With transition-state theory on rev-vdW-DF2//r2SCAN+rVV10, we obtain for the reaction O-H* + Mo(NtBu)2(NMe2)2 → O-Mo(NtBu)2(NMe2)* + HNMe2 (Mo(NtBu)2(NMe2)2 = bis(tert-butylimido)bis(dimethylamido)molybdenum) at a full inhibitor layer of butylphosphonic acid (bound by BuPO3H2 + OH* → PC4H10O3* + H2O; 3.4 per nm²), less one molecule per cell, on amorphous SiO2 with 4.1 OH per nm² (1.45 nm² cell, gas at 10 Pa) (remark: not checked against measurements; a lower path may exist; one patch of a glass that a learned potential made; the slab has a lower form; with estimated vibrations) a log10 of the first-order rate constant for reaction of the adsorbed species, in s⁻¹, at 250 °C of -3.0.
With transition-state theory on HSE06-D3(BJ)//r2SCAN+rVV10, we obtain for the reaction O-H* + Hf(NEtMe)4 → O-Hf(NEtMe)3* + HNEtMe (Hf(NEtMe)4 = tetrakis(ethylmethylamido)hafnium) at a full inhibitor layer of trimethoxy(propyl)silane (bound by Si(nPr)(OMe)3 + H* → SiC5H13O2* + CH4O; 2.5 per nm²) on amorphous HfO2 with 6.7 OH per nm² (1.19 nm² cell, gas at 10 Pa) (remark: not checked against measurements; from a constrained structure, not a true saddle; one patch of a glass that a learned potential made; with estimated vibrations) a log10 of the first-order rate constant for reaction of the adsorbed species, in s⁻¹, at 250 °C of -29.4.